1. monoclinic CuAl(10-1) on top of cubic CaS(100), fit 2: r²SCAN+rVV10 with HSE06 band edges (remark: this method failed a lab check: a barrier's change between two metals on one substrate) electron barrier height 0.738 eV, hole barrier height 2.66 eV
2. rutile IrO2(100) on top of cubic BaF2(111), fit 4: r²SCAN+rVV10 with HSE06 band edges (remark: this method failed a lab check: a barrier's change between two metals on one substrate) electron barrier height 4.75 eV, hole barrier height 4.08 eV
3. fcc Al(111) on top of cubic Xe(111): r²SCAN+rVV10 with HSE06 band edges (remark: this method failed a lab check: a barrier's change between two metals on one substrate) electron barrier height 2.95 eV, hole barrier height 4.02 eV
4. corundum-type Al2O3(11−20)–Ir(001) interface: r²SCAN+rVV10 with HSE06 band edges electron barrier height 3.77 eV